Calculated properties

Compound & Symmetry & Method & Calculated band gap [eV] \\
\hline
CaHf$_3$O$_7$ & Cmcm & HSE06 & 5.52 \\
Na$_2$MgSnSe$_4$ & P4/nbm & r2SCAN+rVV10 & 1.49 \\
Li$_6$O$_2$Te & Pbam & HSE06 & 2.87 \\
Hf$_4$Ir$_7$Ge$_6$ & Im$\bar{3}$m & r²SCAN & 0.00 \\